FeCsF6 [R-3m]
functional: HSE06 hybrid DFT
formation energy: -2.19 eV/atom